Calculated properties

| compound | functional | Ru–O internuclear separation for the new bond in the first-listed product [Å] | MBO(Ru–O) for the new bond in the first product | charge on Ru in the first product from Hirshfeld population analysis [e] | length of the newly formed H–Cl bond in the second product [Å] | Mayer bond order between the newly bonded H and Cl atoms in the second product |
|---|---|---|---|---|---|---|
| the gas-phase protolysis Ru(OH)2Cl2 + H2O → Ru(OH)3Cl + HCl | ωB97X-D3(BJ) | 1.82 | 1.01 | 0.71 | 1.28 | 0.99 |